Calculations on Ag4Au3Sn2 in C2/m with r²SCAN yield a reflectance at 450 nm of 67 %, a reflectance at 550 nm of 74 %, a reflectance at 633 nm of 77 % and a reflectance at 650 nm of 77 %.
Calculations on Fe₂CoPd₃ in Cmmm, orthorhombic with r²SCAN yield a reflectance at 450 nm of 59 %, a reflectance at 550 nm of 62 %, a reflectance at 633 nm of 63 % and a reflectance at 650 nm of 63 %.
With r²SCAN, we obtain for La₃Cu₇Si₄ in C2/m, monoclinic a reflectance at 450 nm of 50 %, a reflectance at 550 nm of 51 %, a reflectance at 633 nm of 50 % and a reflectance at 650 nm of 51 %.
With r²SCAN+rVV10, we obtain for Sr₂GeSbAs in P2₁/m, monoclinic a reflectance at 450 nm of 37 %, a reflectance at 550 nm of 35 %, a reflectance at 633 nm of 35 % and a reflectance at 650 nm of 34 %.
With r²SCAN, we obtain for YMnGe in P4/nmm, tetragonal a reflectance at 450 nm of 45 %, a reflectance at 550 nm of 47 %, a reflectance at 633 nm of 53 % and a reflectance at 650 nm of 52 %.
Calculations on Hf₂NiC in Cmcm, orthorhombic with r²SCAN yield a reflectance at 450 nm of 49 %, a reflectance at 550 nm of 48 %, a reflectance at 633 nm of 49 % and a reflectance at 650 nm of 49 %.
With r²SCAN, we obtain for MgNiRh₂ in P4/mmm, tetragonal a reflectance at 450 nm of 64 %, a reflectance at 550 nm of 66 %, a reflectance at 633 nm of 69 % and a reflectance at 650 nm of 70 %.
Calculations on A15 Nb₃Si in Pm3̄n, cubic with r²SCAN yield a reflectance at 450 nm of 52 %, a reflectance at 550 nm of 58 %, a reflectance at 633 nm of 56 % and a reflectance at 650 nm of 56 %.
With r²SCAN, we obtain for Zr₂Nb in P4/nmm, tetragonal a reflectance at 450 nm of 52 %, a reflectance at 550 nm of 51 %, a reflectance at 633 nm of 61 % and a reflectance at 650 nm of 62 %.
Calculations on Sr₂PtAu in P4/mmm, tetragonal with r²SCAN yield a reflectance at 450 nm of 46 %, a reflectance at 550 nm of 50 %, a reflectance at 633 nm of 51 % and a reflectance at 650 nm of 51 %.
Calculations on Ni₂Cu₂Zn in C2/m, monoclinic with r²SCAN yield a reflectance at 450 nm of 56 %, a reflectance at 550 nm of 58 %, a reflectance at 633 nm of 62 % and a reflectance at 650 nm of 62 %.
With r²SCAN, we obtain for IrBe₅ in F4̄3m, cubic a reflectance at 450 nm of 34 %, a reflectance at 550 nm of 29 %, a reflectance at 633 nm of 17 % and a reflectance at 650 nm of 33 %.
With r²SCAN, we obtain for Au4In in Imma a reflectance at 450 nm of 66 %, a reflectance at 550 nm of 69 %, a reflectance at 633 nm of 73 % and a reflectance at 650 nm of 73 %.
Calculations on Ag2Te in P4212 with r²SCAN+rVV10 yield a reflectance at 450 nm of 50 %, a reflectance at 550 nm of 42 %, a reflectance at 633 nm of 38 % and a reflectance at 650 nm of 37 %.
Calculations on Sc4Pd3Zn2 in C2/m with r²SCAN yield a reflectance at 450 nm of 41 %, a reflectance at 550 nm of 43 %, a reflectance at 633 nm of 48 % and a reflectance at 650 nm of 48 %.
With r²SCAN, we obtain for Sr₂MgAg₃Zn₄ in P4̄m2, tetragonal a reflectance at 450 nm of 72 %, a reflectance at 550 nm of 79 %, a reflectance at 633 nm of 81 % and a reflectance at 650 nm of 81 %.
With r²SCAN, we obtain for LaPt₂Au₃ in P6/mmm, hexagonal a reflectance at 450 nm of 55 %, a reflectance at 550 nm of 59 %, a reflectance at 633 nm of 59 % and a reflectance at 650 nm of 60 %.
Calculations on Ba₂Cu₃ZnGe₄ in P4̄m2, tetragonal with r²SCAN yield a reflectance at 450 nm of 42 %, a reflectance at 550 nm of 40 %, a reflectance at 633 nm of 48 % and a reflectance at 650 nm of 49 %.
With r²SCAN, we obtain for Heusler LiAg₂In in Fm3̄m, cubic a reflectance at 450 nm of 32 %, a reflectance at 550 nm of 74 %, a reflectance at 633 nm of 91 % and a reflectance at 650 nm of 92 %.
Calculations on BaMg₄Ag in Pmma, orthorhombic with r²SCAN yield a reflectance at 450 nm of 68 %, a reflectance at 550 nm of 69 %, a reflectance at 633 nm of 68 % and a reflectance at 650 nm of 68 %.
With r²SCAN, we obtain for NiPdCu₄ in P4/mmm, tetragonal a reflectance at 450 nm of 59 %, a reflectance at 550 nm of 64 %, a reflectance at 633 nm of 66 % and a reflectance at 650 nm of 67 %.
Calculations on La₄RuCl₅ in C2/m, monoclinic with r²SCAN+rVV10 yield a reflectance at 450 nm of 29 %, a reflectance at 550 nm of 23 %, a reflectance at 633 nm of 23 % and a reflectance at 650 nm of 23 %.
With r²SCAN, we obtain for MgNi₂P in Pnma, orthorhombic a reflectance at 450 nm of 43 %, a reflectance at 550 nm of 48 %, a reflectance at 633 nm of 50 % and a reflectance at 650 nm of 51 %.
With r²SCAN+rVV10, we obtain for Fr₂Rb₂CuO₂ in C2/m, monoclinic a reflectance at 450 nm of 8 %, a reflectance at 550 nm of 6 %, a reflectance at 633 nm of 6 % and a reflectance at 650 nm of 6 %.